VASP (PBE) predicts that antimony in copper at −0.7 GPa and 430 °C (remark: positive pressure is hydrostatic tension) has a binding energy of the vacancy–solute complex of 0.521 eV, an exchange barrier of 0.445 eV, an impurity diffusion activation energy of 1.44 eV and a log10 impurity diffusivity [cm^2/s] of -12.34.

PBEsol gives antimony in silver at −0.5 GPa and 370 °C (remark: positive pressure is hydrostatic tension) a binding energy of the vacancy–solute complex of 0.225 eV, an exchange barrier of 0.515 eV and an attempt frequency ν0 of 2.10 THz.

VASP (PBE) predicts that tin in copper at −0.3 GPa and 390 °C (remark: positive pressure is hydrostatic tension) has a binding energy of the vacancy–solute complex of 0.397 eV, a lattice relaxation volume of the solute of 11.8 Å^3, an impurity diffusion activation energy of 1.53 eV and a log10 impurity diffusivity [cm^2/s] of -13.63.